Simulation summary

| formula | symmetry | system | expt. | method | remark | result |
|---|---|---|---|---|---|---|
| BeCoNiGe | F-43m | - | - | PBEsol | - | lowest optical phonon at the zone centre (negative if imaginary) 200.8 cm⁻¹ |
| NbSSe | P-6m2 | Bi substituting for Se, 1 in 8 | - | GFN1-xTB (tight binding) | doubtful: the cells may differ in a second way, such as a distortion that only some of them made, so their differences needn't come from the stated change | density of states within about 0.4 eV of the Fermi level 0.742 states/eV per atom |
| W | Pm-3n | (111) surface, 8.4 Å film | W (Im-3m): mean surface energy 3 J/m² | PET-MAD-S 1.6 (machine-learned potential) | - | surface energy 3.86 J/m² |
| In4Ga2Se5S | - | sheet | - | PBE | doubtful | ionization energy 5.98 eV |
| TiSnSe4 | P-3m1 | - | - | LAK | - | density of states within about 0.4 eV of the Fermi level 0.147 states/eV per atom |
| α-Bi2Pd | - | (0 1 0)-oriented surface, 6.5 Å film | - | PW91 | doubtful: it includes the strain energy of another functional's geometry | surface energy 0.62 J/m² |
| rhombohedral Cl1 Li4 N1 | R-3m | (11-20)-oriented surface, 5.4 Å film | - | PBEsol | - | electron affinity 1.62 eV |
| Ge | - | - | - | PET-MAD-S 1.6 (machine-learned potential) | - | highest zone-centre vibration of the computed cell 285.5 cm⁻¹ |